Simulation summary

r2SCAN+rVV10 run on OH-terminated α-cristobalite SiO₂(101) with 4.9 single Si-OH groups per nm², band of the O-H stretch of OH bonded to Hf and Si (one mode per cell) at the reacting site after the step O-HfCl3* + MeNH2 → O-HfCl2(NHMe)* + HCl (earlier: HfCl4 binds at O-H and loses Cl as HCl), cell area 1.6 nm² (remark: the product may have lower forms) finished: bond length averaged over the stretching bonds = 0.971 Å, Cartesian harmonic force constant k coupling the two atoms along their bond = 45.7 eV/Å²